Calculated properties

According to r2SCAN, zinc monoxide (ZnO) (P6_3mc, #186) (wurtzite phase, under pure shear stress on the (0001) plane in the [1-100] direction) has a separation of the zinc–oxygen neighbours most extended by the load when sheared to 17.5% strain of 1.993 angstrom, a separation of the zinc–oxygen neighbours most extended by the load when sheared to 21% strain of 2.001 angstrom, a separation of the zinc–oxygen neighbours most extended by the load when sheared to 24.5% strain of 2.011 angstrom, a separation of the zinc–oxygen neighbours most extended by the load when sheared to 28% strain of 2.024 angstrom, a separation of the zinc–oxygen neighbours most extended by the load when sheared to 31.5% strain of 2.044 angstrom and a separation of the zinc–oxygen neighbours most extended by the load when sheared to 35% strain of 2.079 angstrom.